Calculated properties

With r²SCAN on HSE06 geometries, we obtain for a F-for-O substitution adjacent to a Zn-for-In substitution in c-indium(III) oxide (charge +1, spin 1/2, on the In site with 6 O at a mean 2.19 Å, about C1 symmetry, nucleus: In with 6 O at 2.12 to 2.26 Å, 3.86 Å from the atom with the most spin) a quadrupole coupling eQVzz/h of ¹¹⁵In of 145 MHz and a net spin on the atom (in its Voronoi cell) of -0.003 electrons.